Calculated properties

Compound; Space group; Method; Calculated smallest valence-to-conduction band separation at the same k-point [eV]
C6H18Cl2MnN18O4; P3; r2SCAN+rVV10; 3.52